r2SCAN, against HSE06's band edges predicts that Ti substituting for Ga (Ti_Ga) in hexagonal GaN has a donor energy level below the bottom of the conduction band of 0.29 eV and an energy separation between the deepest defect level and the nearest band edge of 0.29 eV.

r2SCAN, against HSE06's band edges gives Fe in an interstitial position (Fe_i) in monoclinic Cu2CdSnSeS3 in Cm, No. 8 a donor energy level below the bottom of the conduction band of 0.04 eV and an energy separation between the deepest defect level and the nearest band edge of 0.41 eV.

r2SCAN, against HSE06's band edges predicts that vanadium substituting for Bi in cubic Bi3Al5O12 (bismuth aluminum oxide) in Ia-3d, No. 230 has a donor energy level below the bottom of the conduction band of 3.24 eV, an energy of the defect's acceptor level (E_VBM = 0) of 2.76 eV and an energy separation between the deepest defect level and the nearest band edge of 1.60 eV.

r2SCAN, against HSE06's band edges predicts that Cu in an interstitial position (Cu_i) in ferroelectric orthorhombic ZrO2 has a donor energy level below the bottom of the conduction band of 1.09 eV, an energy separation between the deepest defect level and the nearest band edge of 2.02 eV and an energy of the defect's acceptor level (E_VBM = 0) of 4.40 eV.